When Sr2In4Ga3Al in P-4m2 is calculated with r2SCAN, the ⟨q_Bader⟩(Sr) is 1.40 e, the ⟨q_Bader⟩(In) is -0.43 e, the ⟨q_Bader⟩(Ga) is -0.50 e and the ⟨q_Bader⟩(Al) is 0.40 e.
When 6H-perovskite Ba3CaRu2O9 is calculated with r2SCAN, the ⟨q_Bader⟩(Ba) is 1.62 e, the ⟨q_Bader⟩(Ca) is 1.56 e, the ⟨q_Bader⟩(Ru) is 2.05 e and the ⟨q_Bader⟩(O) is -1.17 e.
When triclinic Br1 Se3 Te1 W1 in P-1, #2 is calculated with r²SCAN+rVV10, the ⟨q_Bader⟩(W) is 1.20 e, the ⟨q_Bader⟩(Te) is 0.26 e, the ⟨q_Bader⟩(Se) is -0.31 e and the ⟨q_Bader⟩(Br) is -0.51 e.
We ran r²SCAN+U on monoclinic Fe1 Na4 O6 Zn1 in C2, #5 and found that its ⟨q_Bader⟩(Na) is 0.86 e, its ⟨q_Bader⟩(Zn) is 1.41 e, its ⟨q_Bader⟩(Fe) is 1.98 e and its ⟨q_Bader⟩(O) is -1.14 e.
We ran r2SCAN on rhombohedral Au1 Ba3 Pt8 in R3m, #160 and found that its ⟨q_Bader⟩(Ba) is 1.27 e, its ⟨q_Bader⟩(Pt) is -0.45 e and its ⟨q_Bader⟩(Au) is -0.17 e.
When triclinic C14H20N2NiO8S2 in P-1, #2 is calculated with r²SCAN+rVV10, the ⟨q_Bader⟩(N) is -1.33 e, the ⟨q_Bader⟩(H) is 0.31 e, the ⟨q_Bader⟩(Ni) is 1.33 e, the ⟨q_Bader⟩(C) is 0.35 e, the ⟨q_Bader⟩(O) is -1.26 e and the ⟨q_Bader⟩(S) is 0.16 e.
We ran r2SCAN on Nb4FeGe3 in I4/mcm and found that its ⟨q_Bader⟩(Nb) is 0.78 e, its ⟨q_Bader⟩(Fe) is 0.18 e and its ⟨q_Bader⟩(Ge) is -1.10 e.
When rhombohedral Ca2 O6 Sr1 W1 in R-3, #148 is calculated with r2SCAN, the ⟨q_Bader⟩(Sr) is 1.61 e, the ⟨q_Bader⟩(Ca) is 1.60 e, the ⟨q_Bader⟩(W) is 3.16 e and the ⟨q_Bader⟩(O) is -1.33 e.
We ran r²SCAN+rVV10 on monoclinic Br8 Sn2 Zr1 in C2/m, #12 and found that its ⟨q_Bader⟩(Zr) is 2.25 e, its ⟨q_Bader⟩(Sn) is 1.23 e and its ⟨q_Bader⟩(Br) is -0.59 e.
When tetragonal As2 Co2 K1 in I4/mmm, #139 is calculated with r2SCAN, the ⟨q_Bader⟩(K) is 0.78 e, the ⟨q_Bader⟩(Co) is 0.11 e and the ⟨q_Bader⟩(As) is -0.50 e.
We ran r2SCAN on Fe7Al3H2 in Cmmm and found that its ⟨q_Bader⟩(Fe) is -0.38 e, its ⟨q_Bader⟩(Al) is 1.16 e and its ⟨q_Bader⟩(H) is -0.42 e.
When monoclinic Ga1 I3 K1 Li1 in P2_1/m, #11 is calculated with r²SCAN+rVV10, the ⟨q_Bader⟩(K) is 0.84 e, the ⟨q_Bader⟩(Li) is 0.89 e, the ⟨q_Bader⟩(Ga) is 0.55 e and the ⟨q_Bader⟩(I) is -0.76 e.
When triclinic C18H12CuIN6S2 in P-1, #2 is calculated with r²SCAN+rVV10, the ⟨q_Bader⟩(Cu) is 0.57 e, the ⟨q_Bader⟩(C) is 0.36 e, the ⟨q_Bader⟩(N) is -1.29 e, the ⟨q_Bader⟩(H) is 0.09 e, the ⟨q_Bader⟩(S) is 0.11 e and the ⟨q_Bader⟩(I) is -0.53 e.
When cubic Br12 Ca1 Cd3 Rb4 in Im-3m, #229 is calculated with r²SCAN+rVV10, the ⟨q_Bader⟩(Rb) is 0.89 e, the ⟨q_Bader⟩(Ca) is 1.53 e, the ⟨q_Bader⟩(Cd) is 1.11 e and the ⟨q_Bader⟩(Br) is -0.70 e.
We ran r2SCAN on monoclinic O9 Te2 V2 in P2_1/c, #14 and found that its ⟨q_Bader⟩(V) is 2.30 e, its ⟨q_Bader⟩(Te) is 2.50 e and its ⟨q_Bader⟩(O) is -1.07 e.
When TiPt3Zn2 in P-3m1 is calculated with r2SCAN, the ⟨q_Bader⟩(Ti) is 1.66 e, the ⟨q_Bader⟩(Pt) is -0.96 e and the ⟨q_Bader⟩(Zn) is 0.61 e.